Computed values

* AgTaS3 (space group Cmcm): BEEF-vdW density of states N(E) averaged over approximately E_F ± 0.2 eV 0.027 states/eV per atom
* Ga5N3As2 (space group R3m), +2% biaxial strain in the (10-10) plane, other dimensions held: DFT-PBEsol lowest zone-center optical phonon frequency (negative if imaginary) 47.04 cm⁻¹
* Ca8CdPd3 (space group P422): r2SCAN+D3(BJ)-ATM volume per atom 28.4 Å3/atom
* Ag2AlAsS4 (space group P1): DFT-PBEsol B_0 46 GPa
* In2Al5As4P3 (space group R3m), +1% biaxial strain in the (0001) plane, other dimensions held: DFT-PBEsol (remark: doubtful) low-frequency dielectric constant 12.4
* ordered Sn0.6Si0.4 (space group R-3m): DFT-r2SCAN a-axis lattice constant 4.329 angstrom, cell parameter along the c axis 53.12 angstrom, density 4.766 g/cm3, mean distance to the closest neighbouring atom 2.561 angstrom
* La2Ni2SiP (space group P-6m2): DFT-PBEsol (remark: without LO-TO splitting) highest Γ-point phonon frequency 342 cm⁻¹
* In3AlP3Sb (space group Pmm2), +1% biaxial strain in the (100) plane: revTPSS volume per atom 26.9 Å3/atom
* NbPt4 (space group I4/m): DFT-PBEsol B_0 280 GPa
* SnVAsO6 (space group P312): LDA+U (remark: not the ground state) calculated band gap E_g 0.00 eV
* Zr2AlN (space group R-3m): DFT (LDA) density of states N(E) averaged over approximately E_F ± 0.2 eV 0.367 states/eV per atom, ⟨v_F⟩ 4.497 10⁵ m/s
* HfZrTiTe5S (space group P1): rVV10 heat of formation -0.87 eV/atom